At the SevenNet-0 (machine-learned potential) level, Ga4B2As5Sb (space group P3m1) shows a heat of formation of 0.0 eV/atom.